First-principles data

B2 TiCo in Pm-3m, Ag substituting for Ti, 25% Ag | r2SCAN (remark: doubtful) | near-Fermi-level density of states (DOS, window half-width ≈ 0.4 eV): 0.814 states/eV per atom | near-EF spin polarization: 9.91 % | total magnetization of the cell: 2.734 μB | maximum atom-resolved spin moment: 1.293 μB
Ca₂AuO₂Br in R-3m, #166, (11-20) facet, film thickness 9.4 Å | MACE-MPA-0 (machine-learned potential) | γ_surf: 0.70 J m⁻²
CoAl₅ in P3m1, #156, neutral nitrogen interstitial, 48-atom supercell, Co-rich conditions | SevenNet-l3i5 (machine-learned potential) | formation energy E_f: -0.89 eV
Ti₅VSn₂O₂ in Amm2, #38 | PBEsol | near-Fermi-level density of states (DOS, window half-width ≈ 0.4 eV): 0.762 states/eV per atom
Ta₂MoZn in P4/mmm, #123, neutral vacancy on the zinc sublattice, 32 atoms per supercell, pure elements as reference | r2SCAN | formation energy E_f: 2.48 eV
PuBi in Fm-3m, W substituting for Pu, 1 in 16 | r2SCAN (remark: doubtful) | total magnetization of the cell: 78.18 μB
Sr2GaSbP in P21/m, (010) surface, 8.8 Å film | PBEsol | CBM depth below vacuum: 3.24 eV
SrLa₄Pt₄, (100)-oriented film, approximately 10 Å thick, indexed in the ordered unit cell, with Sc on the outermost La sites | HISS | electron work function: 3.18 eV
MnAuCuAl in F-43m, #216 | r2SCAN | net spin moment: 0.98 μB per atom
AuAg₄Zn₄ in I4/mmm, #139, (110) facet, film thickness 6.2 Å | PBEsol | calculated energy band gap: 0.00 eV
Ni₇PdAu₆Al₂ in C2, #5 | r2SCAN (remark: doubtful: the average over energy may be far from the value at the Fermi level itself, and can even change the other way) | near-Fermi-level density of states (DOS, window half-width ≈ 0.4 eV): 0.759 states/eV per atom
Y₂Ni₂Sn in Immm, #71, (010) facet, film thickness 5.6 Å | v2-sregTM | near-Fermi-level density of states (DOS, window half-width ≈ 0.2 eV): 0.730 states/eV per atom
LaScAl₂O₆ in Imm2, #44, (100) facet, film thickness 10.6 Å | PBEsol (remark: doubtful: the cells may differ in a second way, such as a distortion that only some of them made, so their differences needn't come from the stated change) | γ_surf: 1.27 J m⁻²
Nb6PtAl in Pm-3, Ga substituting for Al, 1 in 4 | GAM | substitutional energy: -0.25 eV
TiSi2 in P3212, Pb substituting for Ti, 1 in 9 | BEEF-vdW | near-Fermi-level density of states (DOS, window half-width ≈ 0.4 eV): 0.409 states/eV per atom
CuC₂NH₂Br in P-1, #2 | revTPSS | calculated direct band gap: 1.285 eV
MgY₃Sc₃Se₈ in R-3m, #166 | r2SCAN | lattice parameter a: 7.877 Å | lattice constant c: 19.48 Å
AuCuGa2O4 in P-6m2, Pt substituting for Cu, 1 in 4 | r2SCAN | lattice parameter a: 2.975 Å | lattice constant c: 12.01 Å | doped-site bond distance d_avg, averaged over the 2 nearest neighbours: 1.992 Å | atomic volume change ΔΩ/Ω0: 0.435 %
Ag₅BiTe₆ in C2/m, #12 | PBEsol | min. optical phonon freq. at Γ (imag. as negative): 29.29 cm-1
AgBi₂O₃F in P2₁/m, #11 | HSE06 | minimum interatomic distance: 2.108 Å
PdAuIn₄ in P4/mmm, #123, neutral gold antisite on the palladium site, 24 atoms per supercell, pure elements as reference | LDA (remark: doubtful: it includes the strain energy of another functional's geometry) | formation energy E_f: 0.51 eV
MgLaNi2P2 in P-3m1, (11-20) surface, 7.9 Å film | LDA | near-Fermi-level density of states (DOS, window half-width ≈ 0.2 eV): 0.613 states/eV per atom
FePtCu in Imm2, #44, (110) facet, film thickness 8.6 Å | HISS | near-Fermi-level density of states (DOS, window half-width ≈ 0.2 eV): 0.264 states/eV per atom | near-EF spin polarization: -3.37 % | maximum atom-resolved spin moment: 3.562 μB
BaPd₂P₄ in I4/mmm, #139, oxygen substituting for phosphorus, 1/16 substitution | HSE06 | substitutional energy: -0.47 eV